Within rev-vdW-DF2, (CH3)3CNH2 adsorbed on CH2CHCHCH2-precovered Ru(0001) with 2.0 CH2CHCHCH2 per nm² (1.02 nm² cell) is found to have a shortest interfacial N–Ru bond, adsorbate N to surface Ru of 2.28 Å, a longest C–C bond in the adsorbed species of 1.54 Å and an intra-adsorbate C–N bond length of 1.50 Å.